Calculations on Pt2S2ClF3 (P1) with r2SCAN+rVV10 yield a formation energy of -1.00 eV/atom.
Calculations on Ga₂Al₂N₃Sb (Amm2, #38) with GGA-PBEsol yield a formation energy of -0.31 eV/atom.
With HSE, we obtain for ZrCo2BSi (I4mm) a formation energy of -0.55 eV/atom.
With BEEF-vdW, we obtain for La₂Ru₂Zn (Immm, #71) (remark: doubtful: it includes the strain energy of another functional's geometry) a formation energy of -0.28 eV/atom.
Calculations on AuCu₃Zn₄ (P4/mmm, #123) with HSE (remark: doubtful: it includes the strain energy of another functional's geometry) yield a formation energy of -0.14 eV/atom.
With GGA-PBEsol, we obtain for Mn2Bi (P4/nmm) (remark: not the ground state; doubtful: two programs disagree under PBEsol) a formation energy of 0.41 eV/atom.
Calculations on Mg₂BeTe₃ (Cc, #9) with PBEsol+D3(BJ) yield a formation energy of -0.57 eV/atom.
Calculations on CaCu2Si (R-3m) with GGA-PBEsol yield a formation energy of -0.33 eV/atom.
Calculations on Sr₂HgP₂ (I4/mmm, #139) with r²SCAN yield a formation energy of -0.97 eV/atom.
With GGA-PBEsol, we obtain for Al₂GeS (I-42d, #122) a formation energy of -0.40 eV/atom.
With r²SCAN, we obtain for MgInP (P3m1) a formation energy of -0.32 eV/atom.
With HSE, we obtain for AgBO2 (C2/c) (remark: doubtful: it includes the strain energy of another functional's geometry) a formation energy of -1.60 eV/atom.
Calculations on Na₂Ag₂Cl₃Br (P4/mmm, #123) with r²SCAN yield a formation energy of -1.32 eV/atom.
With r²SCAN, we obtain for TlScF₆ (R-3, #148) a formation energy of -3.11 eV/atom.
Calculations on SbGaTe₃ (P2₁/m, #11) with HSE06+D3(BJ) yield a formation energy of -0.17 eV/atom.
Calculations on InGa₃SbAs₃ (Amm2, #38) with SevenNet-0 (machine-learned potential) yield a formation energy of -0.26 eV/atom.
Calculations on Ta₈Si₃C (P422, #89) with r²SCAN yield a formation energy of -0.43 eV/atom.
Calculations on Al₂GaN₂As (P3m1, #156) with HSE yield a formation energy of -0.63 eV/atom.
With SCAN, we obtain for Ga2Al2N3P (Cmm2) (remark: doubtful: it includes the strain energy of another functional's geometry) a formation energy of -0.77 eV/atom.
With PET-OMat-S (machine-learned potential), we obtain for LiNbTe2 (P63/mmc) a formation energy of -0.69 eV/atom.
With r2SCAN+rVV10, we obtain for SnBi₄S₇ (P-3m1, #164) a formation energy of -0.49 eV/atom.
Calculations on BeCu₂Br₄ (I-42m, #121) with SCAN (remark: doubtful: it includes the strain energy of another functional's geometry) yield a formation energy of -0.78 eV/atom.
Calculations on GaB5P6 (P31m) with PET-MAD-S 1.6 (machine-learned potential) yield a formation energy of -0.38 eV/atom.
Calculations on SrRuGa (P4/nmm) with MACE-MPA-0 (machine-learned potential) yield a formation energy of -0.30 eV/atom.